## triclinic AsTe in P-1, No. 2
r2SCAN+rVV10 results
arsenic 4s density of states at the Fermi energy per eV per arsenic atom: 0.001
arsenic 4p density of states at the Fermi energy per eV per arsenic atom: 0.008
tellurium 5s density of states at the Fermi energy per eV per tellurium atom: 0.00
tellurium 5p density of states at the Fermi energy per eV per tellurium atom: 0.014